Computed values

a Pd₉ZnSb₂(112) slab (P4/mmm, #123) was studied in r²SCAN, where its surface energy equals 1.3 J/m2.